rock-salt zirconium mononitride, +0.8% biaxial strain in the (001) plane
functional: PET-OMAD-S (machine-learned potential)
frequency of the lowest Γ-point optical mode (negative values denote imaginary frequencies): 476.1 cm-1

Ga$_3$InN$_2$Sb$_2$ [Cm, No. 8]
functional: MACE-MPA-0 (machine-learned potential)
frequency of the lowest Γ-point optical mode (negative values denote imaginary frequencies): 23.48 cm-1

CdZnS2 [P3m1], -1.5% biaxial strain in the (0001) plane
functional: DFT-PBE
frequency of the lowest Γ-point optical mode (negative values denote imaginary frequencies): 29.53 cm-1

HfSiCSn [P3m1, No. 156]
functional: MACE-MPA-0 (machine-learned potential)
frequency of the lowest Γ-point optical mode (negative values denote imaginary frequencies): -49.49 cm-1

ZnSnN2 [P21/c]
functional: SevenNet-l3i5 (machine-learned potential)
frequency of the lowest Γ-point optical mode (negative values denote imaginary frequencies): 74.43 cm-1

ZrRuN2 [R-3m], +1.5% uniaxial strain along [11-20]
functional: SevenNet-0+D3(BJ) (machine-learned potential)
frequency of the lowest Γ-point optical mode (negative values denote imaginary frequencies): -167.0 cm-1

GeIn$_2$S$_2$Te$_2$ [Imm2, No. 44]
functional: PET-MAD-S 1.6 (machine-learned potential)
frequency of the lowest Γ-point optical mode (negative values denote imaginary frequencies): -137.7 cm-1

SnSi$_2$Ge$_3$ [I$\bar{4}$m2, No. 119], +1.5% biaxial strain in the (001) plane
functional: DFT-PBEsol
frequency of the lowest Γ-point optical mode (negative values denote imaginary frequencies): 64.14 cm-1

stannite-type copper cadmium tin selenide, -1.6% biaxial strain in the (001) plane
functional: PET-OMAD-S (machine-learned potential)
frequency of the lowest Γ-point optical mode (negative values denote imaginary frequencies): 45.11 cm-1

rutile TiO2 [P42/mnm]
functional: DFT-PBEsol
remark: doubtful
frequency of the lowest Γ-point optical mode (negative values denote imaginary frequencies): 83.88 cm-1

alpha-LiAlO2 [R-3m], -2.4% biaxial strain in the (0001) plane
functional: DFT-PBEsol
frequency of the lowest Γ-point optical mode (negative values denote imaginary frequencies): 280.3 cm-1
average high-frequency dielectric constant: 3.080
mean long-wavelength refractive index: 1.755
lab value: unstrained LiAlO2 (phase not stated): refractive index 1.6223 (at 589 nm, middle principal value)

PtS2, sheet
functional: MS2
frequency of the lowest Γ-point optical mode (negative values denote imaginary frequencies): 306.4 cm-1

SnAuMg [F$\bar{4}$3m, No. 216], on the lattice of MgCuSn
functional: PET-OMAD-S (machine-learned potential)
frequency of the lowest Γ-point optical mode (negative values denote imaginary frequencies): 173.0 cm-1

strontium hafnate (SrHfO$_3$) [P4/mbm, No. 127]
functional: PET-OMAD-S (machine-learned potential)
frequency of the lowest Γ-point optical mode (negative values denote imaginary frequencies): 35.33 cm-1

cadmium metastannate (CdSnO$_3$) [Cm, No. 8]
functional: SevenNet-0 (machine-learned potential)
frequency of the lowest Γ-point optical mode (negative values denote imaginary frequencies): 41.39 cm-1

Ge$_3$C [Cm, No. 8]
functional: PET-MAD-S 1.6 (machine-learned potential)
frequency of the lowest Γ-point optical mode (negative values denote imaginary frequencies): 71.16 cm-1